Computed values

* LiRhIn2 [Fm-3m], (001) top surface, current along [110], single crystal with fully diffuse surfaces: r2SCAN + a Boltzmann size-effect model (remark: not checked against measurements; its bulk resistivity comes from a calculation that missed its lab check) thin-film resistivity at 295 K (5 nm thick) 18.7 μΩ cm, thin-film resistivity at 295 K (10 nm thick) 13.9 μΩ cm, thin-film resistivity at 295 K (20 nm thick) 11.2 μΩ cm
* titanium disilicide (TiSi₂) [Cmcm, no. 63], substitutional cobalt impurity at the titanium site: r2SCAN + defect scattering theory (remark: not checked against measurements) residual resistivity in the dilute limit (averaged over directions) 121 μΩ cm per at.%, residual resistivity in the dilute limit (along a) 92.0 μΩ cm per at.%, residual resistivity in the dilute limit (along b) 206 μΩ cm per at.%, residual resistivity in the dilute limit (along c) 65.0 μΩ cm per at.%
* gaseous SiMe(NMe2)2, name: bis(dimethylamido)(methyl)silicon: binary-encounter-Bethe (BEB) theory on Hartree-Fock orbitals with an ωB97M-V threshold (remark: not checked against measurements) peak total electron-impact ionization cross section 21.7 Å², electron energy at the peak of the ionization cross section 74 eV
* interstitial oxygen in the asymmetric Σ17 (1 5̄ 5)/(7̄ 1̄ 1) boundary with 61.9° misorientation in fluorite-structured CoSi₂, site ranked 70 of 77 by stability with a machine-learned interatomic potential (1 = most stable), 0.99 solute atoms/nm²: r2SCAN + Landauer transport (remark: this method missed its lab check on pure metals' clean boundaries; may depend on the cell's size; may not be converged) specific resistance added to the clean boundary's 0.15 fΩ m², specific resistance 3.11 fΩ m², mean electron reflection probability (incident from the (1 -5 5) grain) 71.4 %, mean electron reflection probability (incident from the (-7 -1 1) grain) 71.1 %, Landauer conductance per area 0.2288 ×10¹⁵ S/m²
* layered hexagonal (held flat) AlN with Zn on 16.7% of the cation sites and Zr on 16.7% of the cation sites, stress-free, one quasi-random Al32Zn8Zr8N48 cell: r2SCAN+rVV10 effective coordination number of Al 4.3, mean bond length of Al 1.953 Å, effective coordination number of Zn 4.4, mean bond length of Zn 2.080 Å, effective coordination number of Zr 4.7, mean bond length of Zr 2.100 Å
* clean Si(001)-2x1, reaction Si2H6(g) → Si2H5* + H* (dissociative adsorption; Si2H5 goes to the Si atom and H to the As atom) at the two atoms of one dimer (bare Si and bare As), 2.36 nm² surface cell: r2SCAN+rVV10 (remark: this method missed its lab check on barriers; a lower path may exist) activation barrier (from the adsorbed state) 1.13 eV, transition-state energy (relative to the separated reactants) 0.48 eV, overall barrier (largest rise from any state to a later one) 1.13 eV
* cleavage of the B–O bond in the borosilicate glass model cluster B(OH)₂–OSi(OH)₃ by aqueous F⁻, 3 additional explicit waters, etchant concentration 1 mol/L, associative mechanism, alternative to the lowest-energy path located: ωB97M-V/SMD//B3LYP-D4 (remark: this method missed its lab check) Gibbs energy barrier at 25 °C (largest rise from the reactants or any minimum reached first) 75.1 kJ/mol
* gas-phase reaction AlCl₃ + N₂H₄ → Al(NH₂NH)Cl₂ + HCl: ωB97X-D3(BJ) Al-Cl distance (reacting bond in the first reactant) 2.07 Å, Al-Cl Mayer bond order (reacting bond in the first reactant) 1.27, Hirshfeld charge on the Al in the first reactant 0.54 e, H-N distance (reacting bond in the second reactant) 1.02 Å, H-N Mayer bond order (reacting bond in the second reactant) 0.99
* carbon (C) [Fd3̄m, no. 227], boron-boron pair (B_C–B_C), charge 0, atom: C with 1 B at 1.53 Å and 3 C at 1.53 to 1.57 Å, 1.5 Å from the defect: r2SCAN ΔSCF (remark: such values missed their lab check) core-level C 1s binding-energy shift (relative to the perfect crystal) -0.95 eV, initial-state part of the C 1s shift (relative to the perfect crystal) -0.92 eV, final-state (screening) part of the C 1s shift (relative to the perfect crystal) -0.03 eV
* gaseous MoOCl(OH)⁻, doublet, anion of: chloro(hydroxo)oxomolybdenum: ωB97X-D3(BJ) zero-point energy 0.443 eV, lowest harmonic wavenumber 124 cm-1, highest harmonic wavenumber 3840 cm-1
* InGaZnO₄ in a low-density amorphous state at 5.53 g/cm³, O atom (bonded to 2 Ga and 2 Zn; 2.51 Å from the defect) at interstitial H (charge -1; as H on metal; nearest metals Zn at 1.7 Å, Ga at 1.8 Å, Zn at 2.2 Å, Ga at 2.9 Å and Ga at 3.1 Å): r2SCAN meta-GGA (remark: such values missed their lab check; a learned potential made the glass; usually not the lowest form at this charge) quadrupole coupling C_Q of ¹⁷O 4.30 MHz, field-gradient asymmetry η 0.57
* elementary step CH₂CH(CH)O* + O* → CH₂CH(C)O* + OH* on Mo(111): rev-vdW-DF2 C-H distance in the transition state (breaking bond) 1.48 Å, H-O distance in the transition state (forming bond) 1.32 Å, magnitude of the transition state's imaginary frequency (rigid slab) 1569 cm-1, net Bader charge on the adsorbate in the transition state -2.73 e, zero-point correction to the forward barrier -0.14 eV